r²SCAN gives V₇CrSi₃BO₁₆ [R3m] a volume of 9.4 Å³ per atom.

r²SCAN+rVV10 gives VSr₂O₄F [P2₁/c] a volume of 15.3 Å³ per atom.